When GaTi8N4 (I4/m) is calculated with LDA, the average volume per atom is 12 A^3/atom.